Calculated properties

PdMn2 [P-3m1, No. 164] by PBE (remark: not the ground state) => lowest q = 0 optical phonon frequency ν_opt (minus sign if imaginary) 81.55 1/cm
211 MAX phase Zr2AlC, under biaxial strain of -1% in the (0001) plane by MACE-MPA-0 (machine-learned potential) => strain energy 2.878 meV/atom, mean in-plane stress (negative in compression) -2.720 GPa
Cd3ZnS3Se [R3m] by PBEsol+U => electron band mass 0.12 mₑ
LiIrAl2 [Fm-3m], on the lattice of LiIrGa2 by PBE => lowest q = 0 optical phonon frequency ν_opt (minus sign if imaginary) 186.9 1/cm
Cd2SSe [P-6m2] by PBEsol+D3 => calculated direct gap Eg,dir 0.209 eV
Mo2S3Se, isolated sheet, strained +0.5% along both in-plane axes by LDA (remark: doubtful) => ionization potential (IP) 5.82 eV
Ga5P2As3 [Imm2, No. 44] by PBEsol+D3(BJ) (remark: doubtful: it includes the strain energy of another functional's geometry) => E_form -0.30 eV/atom
BaAg2ZrTe4 [Cmm2], -0.5% uniaxial strain along [010] by B3LYP => calculated direct gap Eg,dir 2.675 eV
TiTaW2Co12 [Amm2], +1.5% biaxial strain in the (001) plane by PBEsol => longest Ti–neighbour distance in the first coordination sphere 2.551 Å, lattice strain Δd/d0 of the (001) planes -0.864 %
Ru2CoNiAl4 [R-3m, No. 166], +1.2% uniaxial strain parallel to [0001] by PBE => mean lateral strain ε_lat -0.280 %
Hf3ZrO8 [P-4m2, No. 115] by GW (G0W0@PBEsol) => calculated bandgap energy 6.19 eV
Sr2MgReO6 [Fm-3m, No. 225], under 10 GPa by PBE => unit cell dimension a 7.801 Å, density ρ 6.739 g/cm³, mean nearest-neighbor separation 2.090 Å, shortest Re–X distance (X in the first shell) 1.913 Å, longest Re–neighbour distance in the first coordination sphere 1.913 Å, relative volume change -6.308 %